- gaseous TiF, name: titanium monofluoride: ωB97X-D3(BJ) Ti-F distance 1.815 Å